First-principles data

compound, symmetry, theory, incompressibility [GPa]
rhombohedral Cu5Pt3, R-3m, PET-OMAD-S (machine-learned potential), 190